DFT results

crystal & case & theory & remark & result \\
\hline
2-atom Sb nanocluster on a bare rutile TiO2(110) support & lowest-lying isomer found, unreacted with the support & HSE06+D3(BJ)//r²SCAN+rVV10 & the same calculation in r2SCAN+rVV10 missed its lab check; the program warned about an electronic state; depends on the slab's thickness & −E_form per atom of the adsorbed cluster, relative to isolated adatoms (positive = stable) 1.34 eV; detachment energy of one atom to an isolated adatom 2.69 eV \\
In_5 cluster adsorbed on Ir(111) & lowest-lying isomer found, unreacted with the support & RPBE & the same calculation in r2SCAN+rVV10 missed its lab check & −E_form per atom of the adsorbed cluster, relative to isolated adatoms (positive = stable) -0.02 eV; mean adsorption energy per atom relative to free atoms (positive = exothermic) 2.80 eV; fragmentation energy into adsorbed clusters of 3 and 2 atoms -0.06 eV \\